Computed values

At the LAK on r²SCAN geometries level, an O atom (bonded to 1 In and 2 Ga; 3.32 Å from the defect) at an O vacancy (charge +2; the missing O was bonded to 2 In and 1 Zn; nearest metals In at 1.9 Å, In at 2.3 Å, Zn at 2.4 Å, Ga at 3.4 Å and Ga at 3.5 Å) in amorphous InGaZnO4 (remark: such values missed their lab check; a learned potential made the glass; includes a lasting rearrangement of the glass) shows a ¹⁷O quadrupole coupling constant (C_Q) of 4.94 MHz.

At the LAK on r²SCAN geometries level, an O atom (bonded to 3 Ga at 1.83 to 1.98 Å) in indium gallium oxide (amorphous, 1 In per 5 Ga) (sample 1, generated by quenching, no defect introduced) (remark: such values missed their lab check; a learned potential made the glass) shows a ¹⁷O quadrupole coupling constant (C_Q) of 6.05 MHz.